We ran r²SCAN on Ti diffusing interstitially in molybdenum phosphide (P-6m2) and found that its Bader charge on Ti at the saddle point is 1.01 e, its transition-state titanium magnetic moment is 0 μ_B, its V_rel (saddle point) is 21.0 Å3, its d_min(Ti-P) at the TS is 2.15 Å and its d_min(Ti-Mo) at the TS is 2.42 Å.

We ran HSE06 on r2SCAN+rVV10 geometries on Li and Y co-doped wurtzite ZnO (4.17% and 4.17% of cation sites, respectively) (zero stress, one Zn44Li2Y2O48 special quasirandom structure (SQS)) (remark: this method missed its lab check) and found that its theoretical band-gap energy (counting any defect levels) is 2.68 eV.